Simulation summary

Compound, Space group, System, Method, Result, measured
wurtzite ZnO, P63mc, -, DD-RSH-CAM with spin-orbit coupling, computed band gap 3.92 eV, band gap = 3.2 eV (300 K)
Ta7YO19, P-6c2, -, r2SCAN, total magnetic moment per atom 0.00 μB/atom, -
ordered AgGaSe0.5S1.5, C2, -, r2SCAN, average volume per atom 22.3 Å^3/atom, -
AuZr3S, Cmcm, -, Boltzmann equation in r2SCAN+rVV10, "ratio of coherence conductivity κc to total lattice thermal conductivity κL at 300 K (BTE with the r2SCAN functional) 5.10 %; mean relative phonon linewidth at 300 K (BTE, r2SCAN) 1.78 %", -
Ta2Ba3O8, I41/a, (101)-oriented surface, r2SCAN, VBM depth below vacuum 5.15 eV, -
zinc blende MgSe, -, -, an optimally tuned hybrid with spin-orbit coupling, computed band gap 4.62 eV, "band gap = 4.05 eV (zinc blende, 300 K)"
Ga3Fe2Mn, P4/mmm, -, r2SCAN, computed band gap 0.00 eV, -
HgGeSe, P21/m, (001) surface, r2SCAN+rVV10, E_surf 0.33 J/m², -
PbSnTeSe, R3m, -, vdW-DF3-opt2, formation energy from the elements -0.42 eV per atom, -
GaK3O3, C2/m, -, r2SCAN, formation energy from the elements -1.78 eV per atom, -
IrP3O9, P-1, -, r2SCAN+rVV10, average volume per atom 13.4 Å^3/atom, -
ZnLiCsO2, I-4m2, -, r2SCAN+rVV10, maximum directional lattice thermal conductivity at 300 K from the Boltzmann transport equation with r2SCAN 7.99 W/m-K; fraction of lattice thermal conductivity κL retained in 50 nm grains at 300 K in r2SCAN with van der Waals interactions 71 %, -